1. titanium silicide TiSi (Pnma), vacancy-assisted Sn migration, substituting for Si, with an Si vacancy partner, cell setting b < c < a: DFT-r2SCAN Bader charge of Sn in the lowest-energy configuration -1.13 e, m_Sn, lowest-energy state 0.02 μ_B, defect-induced volume change upon relaxation, lowest-energy state 6.2 Å^3, closest Sn-Si contact in the lowest-energy structure 2.56 angstrom, closest Sn-Ti contact in the lowest-energy structure 2.63 angstrom
2. bare TiN(100), Sn atom (bonded to 4 N) of intact adsorbed Sn(NMe2)4, coverage 0.86 per nm²: r2SCAN on r2SCAN+rVV10 geometries (remark: at best metastable, as a reacted form is lower) Sn Bader charge (ground state) 2.06 e, Sn Bader charge (core-hole state, incl. hole charge) 2.03 e, number of electrons gained by the adsorbate on core-hole formation from Bader analysis, which overestimates the charge transfer 1.06
3. Mo3Al (Pm-3n), Sn migration by the vacancy mechanism, on Mo's site, paired with a vacancy of Mo: DFT-r2SCAN Bader charge on Sn at the saddle point -0.53 e, magnetic moment of Sn at the transition state 0 μ_B, relaxation volume at the saddle point 5.9 Å^3, shortest Sn–Mo separation in the transition-state geometry 2.66 angstrom, shortest Sn–Al separation in the transition-state geometry 2.75 angstrom
4. Pd2Si (P-62m), Sn migration by the interstitial mechanism: DFT-r2SCAN Bader charge on Sn at the saddle point 0.74 e, magnetic moment of Sn at the transition state 0 μ_B, relaxation volume at the saddle point 32.4 Å^3, shortest Sn–Pd separation in the transition-state geometry 2.57 angstrom, shortest Sn–Si separation in the transition-state geometry 2.80 angstrom
5. an extra Sn atom in amorphous Ti35Al15N50, relaxed from the largest voids, mean over sites: DFT-r2SCAN (remark: a learned potential made the glass) Sn Bader charge at the local minimum -0.32 e, atomic volume of Sn at its relaxed site from Bader analysis 25.2 Å^3, magnetic moment of Sn at its equilibrium site 0 μ_B, d<sub>min</sub>(Sn–X) at rest, X = any neighbouring atom 2.31 angstrom